H$_2$O$_2$ + Ga(OH)$_2$(NH$_2$)(H$_2$O) → Ga(OH)$_2$(ONH$_2$)(H$_2$O) + H$_2$O (in water), undissociated molecules at 1 mol/L in pure water, no explicit solvent by ωB97M-V/C-PCM//B3LYP-D4 (remark: checked against only a few measurements) -> ΔG$_{rxn}$ at 25 °C -82.7 kJ/mol